Computed values

According to r2SCAN+rVV10, ordered MgSe₀.₅S₀.₅ in R-3m (temperature: 300) has a largest principal value of the r2SCAN BTE lattice thermal conductivity tensor at 300 K of 6.05 W/mK, a r2SCAN-BTE orientationally averaged lattice thermal conductivity at 300 K in the isotopically pure limit of 6.24 W/mK, a 4ph scattering rate Γ_4ph normalised by the total rate for heat-carrying modes at 300 K (BTE with r2SCAN force constants) of 11.6 %, a phonon MFP at 50% of cumulative κL at 300 K from the Boltzmann transport equation with r2SCAN of 15.9 nm, a κ_lat along the a axis at 300 K from the phonon Boltzmann equation in r2SCAN of 6.05 W/mK and a lattice thermal conductivity along the b axis at 300 K (BTE, r2SCAN) of 6.05 W/mK.

According to r2SCAN, CuZn₂AlS₄ in I-42m has a largest principal value of the r2SCAN BTE lattice thermal conductivity tensor at 300 K of 12.49 W/mK.

At the r2SCAN+rVV10 level, Ca₂Bi₂Se₅ in P-3m1 shows a largest principal value of the r2SCAN BTE lattice thermal conductivity tensor at 300 K of 3.18 W/mK.

According to r2SCAN+rVV10, ordered Hg₀.₂₅Cd₀.₇₅Te in P-43m has a largest principal value of the r2SCAN BTE lattice thermal conductivity tensor at 300 K of 1.31 W/mK.